Calculations on a surface O atom (bonded to Ru, and to Ti of the adsorbate; 0.8 Å above the adsorbate-free surface's top heavy atom) beside intact adsorbed TiCl4 on Ru(0001), with a quarter layer of O in hcp hollows (2×2) (coverage 0.99 per nm²) with r2SCAN ΔSCF on r2SCAN+rVV10 geometries (remark: its lab check passed, but had no case like this; partly dissociated, with a bond stretched by over 18%; at best metastable, as a reacted form is lower; a bond of the surface opens) yield a core-level O 1s binding energy (from the Fermi level, calibrated to one measured line) of 529.70 eV. With HSE06 ΔSCF on r2SCAN+rVV10 geometries, we obtain for an O atom (in C8H19MoN2O; bonded to H and Mo; accepting an H bond from O) of the adsorbed product of the step O-Mo(NtBu)2(NMe2)* + H2O → O-Mo(NtBu)2(OH)* + HNMe2 (earlier: Mo(NtBu)2(NMe2)2 binds at O-H and loses NMe2 as HNMe2) on (101) face of alpha-cristobalite SiO<sub>2</sub> carrying 4.9 hydroxyls per square nanometre as single silanols (surface concentration Γ = 0.61 nm⁻²) (remark: its lab check passed, but had no case like this; the product may have lower forms) a core-level O 1s binding energy (from the vacuum level of the adsorbate-free surface, calibrated to one measured line) of 537.72 eV and a core-level O 1s binding-energy shift (relative to the substrate's own line) of -0.23 eV. With RPBE ΔSCF on r2SCAN+rVV10 geometries, we obtain for an O atom (bonded to C; O-C 1.20 Å) of intact adsorbed CoCp(CO)2 on 0.25 ML O(fcc)/Ir(111)-(2×2) (surface concentration Γ = 0.98 nm⁻²) (remark: its lab check passed, but had no case like this; partly dissociated, with a bond stretched by over 18%; at best metastable, as a reacted form is lower; a bond of the surface opens) a core-level O 1s binding energy (from the Fermi level, calibrated to one measured line) of 529.94 eV. With HSE06 ΔSCF on r2SCAN+rVV10 geometries, we obtain for a surface O atom (bonded to Al, and to Mo of the adsorbate; 0.5 Å above the adsorbate-free surface's top heavy atom) beside the adsorbed product of the step O-MoCl4* + H2O → O-MoCl3(OH)* + HCl (earlier: MoCl5 binds at O-H and loses Cl as HCl) on hydroxylated α-Al<sub>2</sub>O<sub>3</sub>(0001) (15.3 bridging OH/nm²) (surface concentration Γ = 0.73 nm⁻²) (remark: its lab check passed, but had no case like this; the product may have lower forms) a core-level O 1s binding energy (from the vacuum level of the adsorbate-free surface, calibrated to one measured line) of 535.83 eV and a core-level O 1s binding-energy shift (relative to the substrate's own line) of 1.67 eV. Calculations on a surface O atom (bonded to Zn and Ga, and to C of the adsorbate; 0.4 Å below the adsorbate-free surface's top heavy atom) beside intact adsorbed hexafluoroacetylacetone (enol) on amorphous InGaZnO<sub>4</sub> surface with OH at an areal density of 6.9 nm⁻² (surface concentration Γ = 0.86 nm⁻²) with PBEsol ΔSCF on r2SCAN+rVV10 geometries (remark: its lab check passed, but had no case like this; one small patch, and a learned potential made the glass; the surface is metastable, as it has a lower form; at best metastable, as a reacted form is lower; a bond of the surface opens) yield a core-level O 1s binding energy (from the vacuum level of the adsorbate-free surface, calibrated to one measured line) of 536.65 eV and a core-level O 1s binding-energy shift (relative to the substrate's own line) of 2.01 eV. Calculations on an O atom (in Cl2MoO2; bonded to Mo, and to Al of the surface) of reacted MoO2Cl2 (split into Cl2MoO (on Al and Ru) and O (on Al and Ru)) on bare RuAl(110) (coverage 1.00 per nm²) with r2SCAN ΔSCF on r2SCAN+rVV10 geometries (remark: its lab check passed, but had no case like this; other products may be lower) yield a core-level O 1s binding energy (from the Fermi level, calibrated to one measured line) of 530.18 eV. With PBEsol ΔSCF on r2SCAN+rVV10 geometries, we obtain for a surface O atom (bonded to 3 Mo, and to Al of the adsorbate; 0.1 Å above the adsorbate-free surface's top heavy atom) beside intact adsorbed AlEt3 on Mo(110), with half a layer of O in threefold hollows (2×1) (coverage 0.89 per nm²) (remark: its lab check passed, but had no case like this; at best metastable, as a reacted form is lower) a core-level O 1s binding energy (from the Fermi level, calibrated to one measured line) of 531.00 eV. With r2SCAN ΔSCF on r2SCAN+rVV10 geometries, we obtain for a surface O atom (bonded to H and Zr; accepting an H bond from N; 0.4 Å above the adsorbate-free surface's top heavy atom) beside intact adsorbed SiMe3(NHSiMe3) on hydroxylated monoclinic ZrO2(-111), with 4.5 bridging OH per nm² (coverage 0.75 per nm²) (remark: its lab check passed, but had no case like this; a bond of the surface opens) a core-level O 1s binding energy (from the vacuum level of the adsorbate-free surface, calibrated to one measured line) of 535.53 eV, a core-level O 1s binding-energy shift (relative to the substrate's own line) of 0.86 eV, an initial-state part of the O 1s shift (relative to the substrate's own line) of -0.10 eV and a final-state (screening) part of the O 1s shift (relative to the substrate's own line) of 0.96 eV. With PBEsol ΔSCF on r2SCAN+rVV10 geometries, we obtain for an O atom (bonded to C, and to Ti of the surface; O-C 1.17 Å, O-surface Ti 2.50 Å) of intact adsorbed tricarbonyl(2,3-dimethylbutadiene)ruthenium on bare TiN(100) (coverage 0.86 per nm²) (remark: its lab check passed, but had no case like this) a core-level O 1s binding energy (from the Fermi level, calibrated to one measured line) of 533.36 eV. With HSE06 ΔSCF on r2SCAN+rVV10 geometries, we obtain for a surface O atom (bonded to 3 Hf, and to Zr of the adsorbate; 1.3 Å below the adsorbate-free surface's top heavy atom) beside reacted Zr(NMe2)4 (split into C6H18N3Zr (on Hf and O) and C2H7N (with H from the slab, with no bond to the surface)) on OH-terminated m-HfO<sub>2</sub>(-111) (terminal OH: 2.3 nm⁻², bridging OH: 2.3 nm⁻²) (surface concentration Γ = 0.76 nm⁻²) (remark: its lab check passed, but had no case like this; other products may be lower) a core-level O 1s binding energy (from the vacuum level of the adsorbate-free surface, calibrated to one measured line) of 535.11 eV and a core-level O 1s binding-energy shift (relative to the substrate's own line) of -0.08 eV. Calculations on an O atom (in C2H4O; bonded to H and C, and to W of the surface) of reacted acetic acid (split into C2H4O (on W) and O (on W)) on adsorbate-free W(110) (surface concentration Γ = 0.88 nm⁻²) with r2SCAN ΔSCF on r2SCAN+rVV10 geometries (remark: its lab check passed, but had no case like this; other products may be lower) yield a core-level O 1s binding energy (from the Fermi level, calibrated to one measured line) of 532.85 eV. Calculations on an O atom (in C8H11O2Si; bonded to C and Si; one of 2 alike) of the adsorbed product of the step Si-H* + SiPh(OMe)3 → Si-SiPh(OMe)2* + MeOH on 2×1-reconstructed Si(100) slab with both atoms of every dimer singly H-terminated (surface concentration Γ = 0.85 nm⁻²) with HSE06 ΔSCF on r2SCAN+rVV10 geometries (remark: its lab check passed, but had no case like this; the product may have lower forms) yield a core-level O 1s binding energy (from the vacuum level of the adsorbate-free surface, calibrated to one measured line) of 536.73 eV.